DFT results

Crystal	Symmetry	System	Theory	Strain along the (11-20) plane normal [%]
hexagonal AlGaIn2O6	P-6m2	+1.5% (11-20) biaxial strain	DFT-PBE	-1.353
2H delafossite copper indium oxide	-	-0.8% (11-20) biaxial strain	DFT-PBEsol	0.855
trigonal Au3InSn4	P-3m1	-2.25% (11-20) biaxial strain	DFT-PBEsol	2.883
hexagonal BaMoS3	P6_3/mmc	-1.6% (11-20) biaxial strain	DFT-PBEsol	1.263
rhombohedral Hf2MgO6Zn	R3	-0.5% (11-20) biaxial strain	DFT (r2SCAN)	0.396
MnBi	P63/mmc	-2.25% biaxial strain in the (11-20) plane	DFT (LDA)	1.873
In4YSc3N8	P3m1	-2% biaxial strain in the (11-20) plane	DFT (r2SCAN)	2.256
trigonal CGe6Si5	P3m1	-1.6% (11-20) biaxial strain	DFT-PBEsol	0.985
hexagonal C2ScTa	P6_3/mmc	-0.5% (11-20) biaxial strain	DFT-PBE	0.308
trigonal CGe3Si2	P3m1	+1% (11-20) biaxial strain	DFT-PBEsol	-0.596
rhombohedral magnesium metagermanate	R32	-0.8% (11-20) biaxial strain	DFT (r2SCAN)	0.562
Fe7Ge4	P-6m2	-0.5% biaxial strain in the (11-20) plane	DFT-PBE	0.419